Simulation summary

trigonal Pd₄Au₃Ag₂Sn₃ in P-3m1, no. 164, (11-20) in-plane biaxial strain of -2.4%
functional: PET-OMat-S (machine-learned potential)
elastic strain energy: 9.135 meV atom⁻¹
mean in-plane normal stress in the tension-positive convention: -3.619 GPa

monoclinic Cu₂PbO₂ in C2/c, no. 15, (010) in-plane biaxial strain of -1.5%
functional: r2SCAN meta-GGA
elastic strain energy: 2.077 meV atom⁻¹
mean in-plane normal stress in the tension-positive convention: -1.390 GPa

vanadium aluminum carbide MAX phase in P6₃/mmc, no. 194, uniaxially strained by +2% along [0001]
functional: PET-OMat-S (machine-learned potential)
elastic strain energy: 3.800 meV atom⁻¹
uniaxial tensile stress (negative in compression): 5.149 GPa

ScAlN2 in C2/m, +2% biaxial strain in the (001) plane
functional: DFT-LDA
elastic strain energy: 11.16 meV atom⁻¹
mean in-plane normal stress in the tension-positive convention: 8.961 GPa

full-Heusler VFe₂Al, (110) in-plane biaxial strain of -1%
functional: SevenNet-l3i5 (machine-learned potential)
elastic strain energy: 1.926 meV atom⁻¹
mean in-plane normal stress in the tension-positive convention: -2.702 GPa

hexagonal AgIn in P-6m2, no. 187, (11-20) in-plane biaxial strain of +1%
functional: DFT (PBE)
remark: doubtful
elastic strain energy: -0.255 meV atom⁻¹

trigonal MgCd₃Zn₂Te₆ in P3m1, no. 156, (0001) in-plane biaxial strain of -2%
functional: DFT (PBEsol)
elastic strain energy: 6.461 meV atom⁻¹
mean in-plane normal stress in the tension-positive convention: -1.579 GPa

trigonal CdHgZnTe₃ in P3m1, no. 156, -3.6% biaxial strain in (0001), no Poisson relaxation
functional: Stillinger-Weber (force field)
elastic strain energy: 29.66 meV atom⁻¹
mean in-plane normal stress in the tension-positive convention: -4.266 GPa